compound  symmetry  system  functional  remark  ΔE_sub [eV]
orthorhombic MgCuSb  Pnma  point defect Bi_Sb, 1-in-16 replacement  PET-OMat-S (machine-learned potential)  -  0.6
orthorhombic Sc5Si2Sb  Fmmm  point defect Nb_Sc (9-fold site), 1-in-20 replacement  SevenNet-0 (machine-learned potential)  -  0.7
hexagonal Y2Cu2Te  P-6m2  point defect Fe_Cu (site 2 of 2), 1-in-12 replacement  PET-OMat-S (machine-learned potential)  -  0.7
hexagonal Nb3S4  P63/m  point defect Ag_Nb, 1-in-12 replacement  SG4  doubtful: it includes the strain energy of another functional's geometry  3.3
monoclinic Mg2Y3Au2AgIn  Cm  point defect Pd_Au, 1-in-6 replacement  WC  doubtful: it includes the strain energy of another functional's geometry  0.0
ScNiAl4  P21/m  Ga substituting for Al (4-fold site), 1 in 16  PET-MAD-S 1.6 (machine-learned potential)  -  0.1
monoclinic Hf2ZrTaS8  P2/m  point defect La_Hf (site 1 of 2), 1-in-4 replacement  PET-OMAD-S (machine-learned potential)  doubtful: it includes the strain energy of another functional's geometry  1.8
monoclinic Zr3Cu4Si4  C2/m  point defect Ta_Zr (12-fold site), 1-in-9 replacement  PBEsol  -  1.4
hexagonal LaPt2Ag3  P6/mmm  point defect Y_La, 1-in-6 replacement  PBEsol  -  0.3
CuIrGeS4  Imma  Al substituting for Ge, 1 in 4  PBEsol  -  -1.3
tetragonal K5PdO2I  P4/mmm  point defect Ba_K (14-fold site), 1-in-20 replacement  r²SCAN+SOC  -  -0.6
monoclinic Ag4HgGe2S7  Cc  point defect Mn_Ag (site 2 of 4), 1-in-8 replacement  r²SCAN+rVV10  -  -0.9
monoclinic Cd2Zn4S3Se3  Pm  point defect Hg_Zn (site 1 of 4), 1-in-8 replacement  r²SCAN+D3(BJ)  -  1.4
trigonal ordered Ga0.125Al0.875Sb  P3m1  point defect In_Al (site 3 of 7), 1-in-21 replacement  PET-OMat-S (machine-learned potential)  -  0.1
monoclinic ordered PbS0.625Se0.375  P2/m  point defect Br_Se (site 1 of 2), 1-in-6 replacement  PET-OMat-S (machine-learned potential)  -  -0.2
triclinic Pb5CdSe3Te3  P1  point defect Bi_Te (next to 1 Cd and 5 Pb), 1-in-6 replacement  PBEsol  -  1.5